{"formula": "O8W3Zr", "sg": "P1", "xc": "DFT (PBEsol)", "V/N [Å^3/atom]": 10.5}
{"formula": "Cl3Cs2F3Pt", "sg": "#42", "case": "neutral antisite Cl on the Pt sublattice, 36-atom cell, chemical potentials of the pure elements", "xc": "r2SCAN+rVV10", "remark": "doubtful: it includes the strain energy of another functional's geometry", "E_form [eV]": 5.63}
{"formula": "(0 1 0)-oriented orthorhombic platinum monosilicide surface", "case": "7.2 Å thin film", "xc": "DFT-LDA", "DOS near EF (about ±0.4 eV) [states/eV per atom]": 0.390}
{"formula": "ZrTiO4 (zirconium titanate)", "sg": "C2/m", "case": "(1 0 0) slab, 6.1 Å thin film", "xc": "DFT (PBE)", "IP [eV]": 7.68}
{"formula": "AgCuS (copper silver sulfide)", "sg": "Pnma", "case": "(0 1 0) slab, 4.0 Å thin film", "xc": "r2SCAN meta-GGA", "electron affinity [eV]": 2.85}
{"formula": "2H-niobium(IV) sulfide", "sg": "P6_3/mmc", "xc": "LDA (VWN)", "DOS near EF (about ±0.2 eV) [states/eV per atom]": 0.869}
{"formula": "Zn6S5Se", "sg": "P3m1", "xc": "SCAN", "calculated largest energy gap near the Fermi level [eV]": 1.949, "calculated energy gap between occupied and unoccupied states [eV]": 1.949}
{"formula": "ScAlO3 (scandium orthoaluminate)", "sg": "R-3", "xc": "r2SCAN meta-GGA", "formation enthalpy [eV atom⁻¹]": -3.56}
{"formula": "AlN (aluminium nitride)", "sg": "Fm-3m", "case": "(0 0 1) slab, 10.1 Å thin film", "xc": "DFT (PBE)", "surface energy [J m⁻²]": 1.33}
{"formula": "C3GeSi3Sn", "sg": "R3m", "xc": "r2SCAN meta-GGA", "DOS near EF (about ±0.2 eV) [states/eV per atom]": 0.121}
{"formula": "As3Cd2Na5", "sg": "I4/mmm", "case": "neutral Vac(Cd), cell size N_atoms = 30", "xc": "r2SCAN meta-GGA", "DOS near EF (about ±0.4 eV) [states/eV per atom]": 0.425}
{"formula": "AsCl2K4Na4P", "sg": "Pm", "xc": "HSE03", "calculated VBM–CBM gap [eV]": 0.44}
{"formula": "(1 0 0)-oriented C2GeSi3 surface", "sg": "I-4m2", "case": "8.1 Å thin film", "xc": "DFT (PBEsol)", "work function Φ [eV]": 4.51}
{"formula": "AgInSn", "sg": "Cm", "xc": "PET-OMat-S (machine-learned potential)", "formation enthalpy [eV atom⁻¹]": 0.04}
{"formula": "AlAs2Ga2Sb", "sg": "P3m1", "case": "Cd(Al), 1-in-4 replacement", "xc": "SCAN", "remark": "doubtful: it includes the strain energy of another functional's geometry", "ΔE_sub [eV]": 0.90}
{"formula": "(1 0 0)-oriented GePdPtSi surface", "sg": "Pmn2_1", "case": "7.1 Å thin film", "xc": "MACE-MPA-0 (machine-learned potential)", "surface energy [J m⁻²]": 1.22}
{"formula": "Co2NiSi6", "sg": "C2/m", "case": "neutral Vac(Ni), cell size N_atoms = 36", "xc": "r2SCAN meta-GGA", "mean outward relaxation of the nearest neighbours around the defect [Å]": -0.064, "maximum change in position of a host atom [Å]": 0.070}
{"formula": "RuCo", "sg": "P2/m", "case": "(001) surface, 6.4 Å film", "xc": "DFT (PBE)", "spin polarisation in the vicinity of the Fermi level [%]": -17.74, "largest local spin magnetic moment μ_spin [Bohr magnetons]": 1.306}
{"formula": "InGaP2", "sg": "P3m1", "case": "(11-20) surface, 10.0 Å film", "xc": "HSE06 hybrid DFT", "electron affinity [eV]": 3.59}
{"formula": "CoFe3Ni2", "sg": "P4/mmm", "case": "Ru(Fe) (next to 4 Fe and 8 Ni), 8.33% Ru doping, +1% biaxial strain in the (001) plane", "xc": "DFT (PBEsol)", "DOS near EF (about ±0.4 eV) [states/eV per atom]": 1.030, "spin polarisation in the vicinity of the Fermi level [%]": -40.58, "total spin magnetic moment of the cell [Bohr magnetons]": 41.45, "largest local spin magnetic moment μ_spin [Bohr magnetons]": 2.844}
{"formula": "CdLi4Mg3", "sg": "R-3m", "xc": "PET-MAD-S 1.6 (machine-learned potential)", "bulk modulus B0 [GPa]": 29}
{"formula": "InVO4 (indium orthovanadate)", "sg": "I4_1/a", "xc": "DFT (PBEsol)", "static relative permittivity": 21.2}
{"formula": "AlBN2", "sg": "Cm", "case": "Hg(Al) (site 2 of 3), 1-in-9 replacement", "xc": "PBE+D3(BJ)", "remark": "doubtful: the moment doesn't fit the electron count, so bands are partly filled on this k-mesh", "total spin magnetic moment of the cell [Bohr magnetons]": 0.502, "largest local spin magnetic moment μ_spin [Bohr magnetons]": 0.111}
{"formula": "TiS2 (titanium disulphide)", "sg": "P-3m1", "case": "sheet, 3-layer", "xc": "PBE+D3(BJ)", "work function Φ [eV]": 5.83}